| compound | symmetry | method | result |
|---|---|---|---|
| orthorhombic BaCa2MgSe4 | Cmcm | r²SCAN+rVV10 | mh* (∥ c) 0.36 mₑ; effective mass of holes in the a direction 1.8 mₑ; mh* (∥ b) 2.4 mₑ |
| monoclinic Sr3TiMo2O9 | C2 | DFT-r2SCAN | TN 369 K; mean-field critical temperature 572 K; Weiss constant θ -458 K; bandwidth of the spin-wave dispersion 254 meV; spin-wave velocity vsw (maximum) 100 km s⁻¹; minimum spin-wave velocity 48 km s⁻¹ |